DFT results

According to DFT (r2SCAN), Hf_In near the a-HfO2/a-In3GaZn2O8 interface (z = 2.4 Å into a-In3GaZn2O8 (z = 0 at interface 1), bonding neighbors: 6 O) (remark: one site in one model; shallow levels aren't counted) has a most stable charge state over the full EF range of the a-In3GaZn2O8 bandgap of 1 e.